Computed values

Formula & Space group & Method & Result \\
\hline
Ge3H & R-3m & r2SCAN+rVV10 & hole mass (in the ab plane) 0.28 m_e \\
CsLiPbS2 & C2/m & r2SCAN+rVV10 & hole mass (along a) 1.2 m_e; hole mass (along b) 2.7 m_e \\